1. CH3CHI on (111)-oriented rhodium with a preadsorbed MeCp density of 1.9 × 10¹⁴ cm⁻², in-plane cell area 1.57 nm²: rev-vdW-DF2 (remark: an adsorbed state may be short-lived) smallest bond length between C of the adsorbate and Rh of the surface 2.02 Å, smallest bond length between I of the adsorbate and Rh of the surface 2.73 Å, longest C–H bond in the adsorbed species 1.11 Å, length of the C–C bond in the adsorbed state 1.51 Å, C–I bond distance in the adsorbate 2.28 Å